monoclinic Mg3SrGeN4 (space group Cm) was studied in r²SCANh, where its formation energy from the elements equals -0.8 eV atom⁻¹. Within r²SCAN+rVV10, orthorhombic NbBa3As3O (space group Pnma) is found to have a lattice thermal conductivity along the most conductive direction at room temperature (BTE, r2SCAN) of 2.80 W m⁻¹ K⁻¹. rock salt BaPo was studied in Boltzmann equation in r²SCAN, where its ratio of coherence conductivity κ_c to total lattice thermal conductivity κ_L at room temperature (BTE with the r2SCAN functional) equals 0.71 %, its anisotropy factor κ_lat(max)/κ_lat(min) at room temperature from the BTE with the r2SCAN meta-GGA equals 1.00, its lowest directional κ_L at room temperature (r2SCAN, phonon BTE) equals 5.60 W m⁻¹ K⁻¹, its mean fractional phonon linewidth at room temperature from r²SCAN Boltzmann transport calculations equals 1.10 % and its isotropic average of the lattice thermal conductivity tensor at room temperature (Boltzmann transport, r2SCAN meta-GGA) equals 5.60 W m⁻¹ K⁻¹. Within r2SCAN, orthorhombic AlZnON (space group Pca21) is found to have a high-frequency dielectric constant ε_∞ (r2SCAN) of 4.11. Within r²SCAN's bands fitted to HSE06's (with spin-orbit coupling), monoclinic BiSb3S6 (space group P21/m) is found to have a bandgap of the input band structure (HSE06 with SOC) of 1.24 eV. monoclinic Zr-Fe-Ni compound Zr2Fe2Ni5 (001) (space group C2/m) was studied in r2SCAN, where its surface energy γ equals 2.1 J/m^2. Within r2SCAN, monoclinic manganese germanide (Mn13Ge2) (space group C2/m) is found to have a maximum atomic magnetic moment μ_max of 3.77 Bohr magnetons, a magnetization of 0.00 T, a magnitude of the spin polarisation P at the Fermi energy of 0.00 % and a ferromagnetic stabilization energy relative to the lowest competing magnetic order of -170 meV per magnetic atom. Within an independent-particle absorption spectrum (r²SCAN, shifted to HSE06's gap), Y2O2Te (space group I4/mmm) is found to have a theoretical absorption onset relative to the band gap of 1.40 eV, a birefringence value (Δn) at λ = 589 nm of 0.344 and a n(589 nm) of 2.68. Within PBEsol, hexagonal uranium iron silicide (U2Fe3Si) (space group P63/mmc) is found to have a mass density of 13.67 g/cm³, a ΔE vs. competing phases of -35 meV/atom and a DOS at the Fermi level of 0.98 per eV per atom. monoclinic hafnium nickel silicide (Hf2Ni2Si3) (space group C2/m) was studied in r2SCAN, where its average volume per atom equals 15 Å^3/atom. Within r2SCAN, orthorhombic scandium palladium silicide (ScPdSi) (space group Pnma) is found to have a ratio of the second-largest to the largest principal plasma energy of 0.58, a solar absorptance α_s (flat surface) of 49 %, a luminous transmittance in daylight (10 nm film) of 28 %, a localized surface plasmon resonance quality factor −ε_1/ε_2 at 633 nm of 0.00, a reflectivity at 633 nm of 51 % and a reflectivity difference ΔR between polarisations at λ = 633 nm of 4 points. The (210) surface of ScAl3N4 (space group Pmn21) was studied in r2SCAN, where its surface energy γ equals 2.0 J/m^2. Within r2SCAN, tetragonal SnCd2SiP4 (space group I-4) is found to have a mass density of 4.41 g/cm³, a ΔE vs. competing phases of 4 meV/atom and a crystal binding energy relative to isolated atoms of 3.18 eV atom⁻¹. monoclinic NbMgLaSrO6 (space group Pc) was studied in HSE06, where its theoretical minimum vertical gap between the valence and conduction bands equals 5.18 eV. The (110) surface of tetragonal sodium sulfide (NaS2) (space group I-42d) was studied in r2SCAN, where its surface energy γ equals 0.3 J/m^2. Within LDA, orthorhombic zirconium titanium nitride (Zr2TiN3) (space group Immm) is found to have a repulsive spin-fluctuation interaction strength μ_s of 0.23.